Calculated properties

GaInO$_{4}$Zn (P2/m), complex of W incorporated on the In sublattice and a F interstitial defect (W$_\text{In}$–F$_\text{i}$), with its cations ordered, in its lowest form at each charge
functional: DD-r2SCAN
remark: not checked against measurements
relaxation volume in charge state +1 with the Fermi level at the valence band maximum: 7.2 Å^3
relaxation volume (charge state +1, electron reservoir at the CBM): 10.9 Å^3

AlN, Mg interstitial defect (Mg$_\text{i}$), in the lowest form on its migration path
functional: r2SCAN meta-GGA
remark: a rival form or path lies close; not checked against measurements
relaxation volume in charge state +2 with the Fermi level at the valence band maximum: 9.8 Å^3
relaxation volume (charge state +2, electron reservoir at the CBM): 23.3 Å^3

ordered Hf$_{0.5}$Zr$_{0.5}$O$_{2}$ (Pc), In interstitial defect (In$_\text{i}$), an ordered alloy, in the lowest form on its migration path
functional: DFT (PBEsol)
remark: depends on the cell's size; a rival form or path lies close; not checked against measurements
relaxation volume in charge state +3 with the Fermi level at the valence band maximum: 22.6 Å^3
relaxation volume (charge state +3, electron reservoir at the CBM): 29.4 Å^3

wurtzite BeO (P63mc), vacancy of Be next to a vacancy of O, in its lowest form at each charge
functional: HSE06 hybrid DFT
remark: not checked against measurements
Ω$_{rel}$ at q = 0: 5.2 Å^3
biaxial strain coefficient of the formation energy, (001) plane, tensile strain positive, charge state q = 0: -126 meV/%
dE_f/dε for uniaxial stress ∥ [100] (ε > 0 in tension, q = 0, min. over orientations): -70 meV/%
maximum ∂E$_{form}$/∂ε over orientations, uniaxial tension along [100] with lateral relaxation, charge state 0: -36 meV/%

sapphire (Al$_{2}$O$_{3}$), complex of Ge incorporated on the Al sublattice and a H interstitial defect (Ge$_\text{Al}$–H$_\text{i}$), in its lowest form at each charge
functional: DD-r2SCAN
remark: not checked against measurements
Ω$_{rel}$ at q = 0: 6.0 Å^3
biaxial strain coefficient of the formation energy, (001) plane, tensile strain positive, charge state q = 0: -319 meV/%
strain derivative of the defect formation energy under uniaxial tension along [100], charge state 0: -112 meV/%

rock-salt TiC (Fm-3m), interstitial F, in the lowest form on its migration path
functional: DFT (PBEsol)
remark: a rival form or path lies close; not checked against measurements
V$_{rel}$: 10.3 Å^3

Al$_{3}$Ru$_{2}$ (I4/mmm), N substituting for Ru in an off-center position
functional: r2SCAN meta-GGA
Ω$_{rel}$ (supercell size: 245 sites): 1.6 Å^3
separation between the defect atom and its nearest Al neighbour: 1.83 angstrom
Δr(N), displacement of the defect atom from the site centre: 1.29 angstrom
net atomic charge of the N defect atom from Bader analysis: -2.65 e

diamond (C), substitutional Tc dopant (Tc$_\text{C}$), in its lowest form at each charge
functional: HSE06 hybrid DFT
Ω$_{rel}$ at q = 0: 13.0 Å^3
minimum dE_f/dε over defect orientations for biaxial tensile strain in the (001) plane, charge state 0: -696 meV/%
largest (most positive or least negative) strain derivative of the formation energy among defect orientations, (001) biaxial tension, q = 0: -621 meV/%
dE_f/dε for uniaxial stress ∥ [110] (ε > 0 in tension, q = 0, min. over orientations): -345 meV/%
maximum ∂E$_{form}$/∂ε over orientations, uniaxial tension along [110] with lateral relaxation, charge state 0: -308 meV/%

Ir, substitutional vanadium dopant
functional: RPBE
remark: the same calculation in PBEsol missed its lab check
V$_{rel}$: -1.4 Å^3
rate of change of formation energy with (111) in-plane biaxial tensile strain: 44 meV/%
strain derivative of the defect formation energy under uniaxial tension along [100]: 13 meV/%

beta-Ga$_{2}$O$_{3}$ (C2/m), N interstitial defect (N$_\text{i}$), in its lowest form at each charge
functional: r2SCAN meta-GGA
remark: not checked against measurements
relaxation volume in charge state +1 with the Fermi level at the valence band maximum: 11.2 Å^3
relaxation volume (charge state +1, electron reservoir at the CBM): 18.4 Å^3

Os (P6$_{3}$/mmc), interstitial H diffusion, at the highest saddle for diffusion in three dimensions, H next to 3 Os
functional: r2SCAN meta-GGA
remark: rough, from a coarse k-mesh
V$_{rel}$: 3.5 Å^3

MgO (Fm-3m), interstitial N, in the lowest form on its migration path
functional: DFT (PBEsol)
remark: not checked against measurements
relaxation volume in charge state +1 with the Fermi level at the valence band maximum: 15.0 Å^3
relaxation volume (charge state +1, electron reservoir at the CBM): 24.8 Å^3

m-O$_{2}$Zr, Al incorporated on the Zr sublattice (Al$_\text{Zr}$), in its lowest form at each charge
functional: r2SCAN meta-GGA
remark: not checked against measurements
relaxation volume in charge state -1 with the Fermi level at the valence band maximum: -3.6 Å^3
relaxation volume (charge state -1, electron reservoir at the CBM): -3.7 Å^3
formation energy shift per percent of tensile biaxial (001) strain, q = -1, at E$_{F}$ = E$_{V}$: 149 meV/%
strain derivative of the defect formation energy under uniaxial tension along [100], charge state -1, Fermi level at the VBM: -12 meV/%

Ni, F interstitial defect (F$_\text{i}$), in the lowest form on its migration path
functional: RPBE
remark: this method missed its lab check
V$_{rel}$: 16.4 Å^3

zinc-blende AlAs (F-43m), interstitial O, in the lowest form on its migration path
functional: HSE06 hybrid DFT
remark: a rival form or path lies close; not checked against measurements
Ω$_{rel}$ at q = 0: 13.2 Å^3

4H-CSi, complex of B incorporated on the C sublattice and P incorporated on the Si sublattice (B$_\text{C}$–P$_\text{Si}$), in its lowest form at each charge
functional: r2SCAN meta-GGA
remark: not checked against measurements
relaxation volume in charge state +1 with the Fermi level at the valence band maximum: 2.4 Å^3
relaxation volume (charge state +1, electron reservoir at the CBM): 2.8 Å^3
formation energy shift per percent of tensile biaxial (001) strain, q = +1, at E$_{F}$ = E$_{V}$: -56 meV/%
strain sensitivity of the defect formation energy under [100] uniaxial tensile stress, signed minimum over orientations (q = +1, Fermi level at VBM): -64 meV/%
formation energy change per unit tensile strain under [100] uniaxial stress, highest value over orientations, q = +1, E$_{F}$ at the valence band maximum: 25 meV/%

β-Si3N4 (P63/m), interstitial Al, in the lowest form on its migration path
functional: HSE06 hybrid DFT
remark: not checked against measurements
relaxation volume in charge state +3 with the Fermi level at the valence band maximum: 0.9 Å^3
relaxation volume (charge state +3, electron reservoir at the CBM): 7.5 Å^3

theta-Al$_{2}$Cu, Au incorporated on the Cu sublattice (Au$_\text{Cu}$)
functional: DFT (PBEsol)
remark: not checked against measurements
V$_{rel}$: 8.8 Å^3
rate of change of formation energy with (001) in-plane biaxial tensile strain: -56 meV/%
strain derivative of the defect formation energy under uniaxial tension along [100]: -18 meV/%

Pt, substitutional Al dopant (Al$_\text{Pt}$)
functional: DFT (PBEsol)
remark: this method missed its lab check
V$_{rel}$: -1.7 Å^3
rate of change of formation energy with (111) in-plane biaxial tensile strain: 23 meV/%
strain derivative of the defect formation energy under uniaxial tension along [100]: 5 meV/%

Pt$_{2}$Si (I4/mmm), O substituting for Pt in an off-center position
functional: r2SCAN meta-GGA
Ω$_{rel}$ (supercell size: 216 sites): -2.8 Å^3
separation between the defect atom and its nearest Si neighbour: 1.73 angstrom
Δr(O), displacement of the defect atom from the site centre: 0.91 angstrom
net atomic charge of the O defect atom from Bader analysis: -1.54 e

Al$_{3}$Ti (I4/mmm), O interstitial defect (O$_\text{i}$), most stable site, O next to 3 Al and 2 Ti
functional: r2SCAN meta-GGA
remark: rough, from a coarse k-mesh
V$_{rel}$: 6.1 Å^3

Al$_{2}$Lu (Fd$\bar{3}$m), antisite Lu on the Al sublattice (Lu$_\text{Al}$)
functional: r2SCAN meta-GGA
Ω$_{rel}$ (supercell size: 96 sites): 16.2 Å^3

bixbyite In2O3 (Ia-3), Pb on In's site, in its lowest form at each charge
functional: DD-r2SCAN
remark: not checked against measurements
relaxation volume in charge state +1 with the Fermi level at the valence band maximum: 2.6 Å^3
relaxation volume (charge state +1, electron reservoir at the CBM): 8.3 Å^3
lowest (most negative or least positive) strain derivative of the formation energy among defect orientations, (001) biaxial tension, charge state +1, Fermi level at the valence band maximum: -31 meV/%
largest (most positive) strain derivative of the formation energy among defect orientations, (001) biaxial tension, charge state +1, Fermi level at the valence band maximum: -29 meV/%
strain sensitivity of the defect formation energy under [110] uniaxial tensile stress, signed minimum over orientations (q = +1, Fermi level at VBM): -15 meV/%
formation energy change per unit tensile strain under [110] uniaxial stress, highest value over orientations, q = +1, E$_{F}$ at the valence band maximum: -6 meV/%

AsGa, Ti incorporated on the Ga sublattice (Ti$_\text{Ga}$), in its lowest form at each charge
functional: DD-r2SCAN
Ω$_{rel}$ at q = 0: 6.2 Å^3
minimum dE_f/dε over defect orientations for biaxial tensile strain in the (001) plane, charge state 0: -44 meV/%
largest (most positive or least negative) strain derivative of the formation energy among defect orientations, (001) biaxial tension, q = 0: -13 meV/%
dE_f/dε for uniaxial stress ∥ [110] (ε > 0 in tension, q = 0, min. over orientations): -21 meV/%
maximum ∂E$_{form}$/∂ε over orientations, uniaxial tension along [110] with lateral relaxation, charge state 0: -6 meV/%

B2 RuAl (Pm-3m), In on Ru's site
functional: r2SCAN meta-GGA
remark: not checked against measurements
V$_{rel}$: 7.9 Å^3
rate of change of formation energy with (001) in-plane biaxial tensile strain: -117 meV/%
strain derivative of the defect formation energy under uniaxial tension along [100]: -40 meV/%

α-quartz GeO2 (P3121), Cl on O's site next to a vacancy of O, in the lowest form on its migration path
functional: DFT (PBEsol)
remark: a rival form or path lies close; not checked against measurements
relaxation volume in charge state +1 with the Fermi level at the valence band maximum: 0.2 Å^3
relaxation volume (charge state +1, electron reservoir at the CBM): 5.1 Å^3

hexagonal La$_{2}$O$_{3}$ (P$\bar{3}$m1), F incorporated on the O sublattice (F$_\text{O}$), in its lowest form at each charge
functional: r2SCAN meta-GGA
remark: not checked against measurements
relaxation volume in charge state -1 with the Fermi level at the valence band maximum: 5.6 Å^3
relaxation volume (charge state -1, electron reservoir at the CBM): 5.3 Å^3

CNTi$_{2}$ (I4$_{1}$/amd), Ti vacancy hopping, an ordered alloy, self-diffusion
functional: r2SCAN meta-GGA
ΔV$_{rel}$ (ground state): -1.8 Å^3
transition-state relaxation volume: 4.4 Å^3

rock-salt TiN (Fm-3m), S on N's site next to a vacancy of N, in the lowest form on its migration path
functional: DFT (PBEsol)
remark: a rival form or path lies close; not checked against measurements
V$_{rel}$: 10.3 Å^3

CoSi$_{2}$ (Fm$\bar{3}$m), Ta incorporated on the Si sublattice (Ta$_\text{Si}$)
functional: r2SCAN meta-GGA
Ω$_{rel}$ (supercell size: 192 sites): 9.0 Å^3
separation between the defect atom and its nearest Co neighbour: 2.36 angstrom
net atomic charge of the Ta defect atom from Bader analysis: 1.37 e

zinc blende Si$_{0.5}$Ge$_{0.5}$, Pd interstitial defect (Pd$_\text{i}$), an ordered alloy, in the lowest form on its migration path
functional: HSE06 hybrid DFT
remark: not checked against measurements
Ω$_{rel}$ at q = 0: 10.0 Å^3

NTa (P$\bar{6}$m2), carbon trapped by the nitrogen vacancy, C next to 6 Ta
functional: r2SCAN meta-GGA
remark: rough, from a coarse k-mesh
V$_{rel}$: 1.5 Å^3